DFT results

Crystal, Case, Functional, Remark, ΔE_mix vs. isostructural 2D BiOCl and 2D YOCl [meV/atom]
YBiO2Cl2, 2D form, MACE-MPA-0 (machine-learned potential), doubtful: the cell and its end members may not have kept one structure, 3.157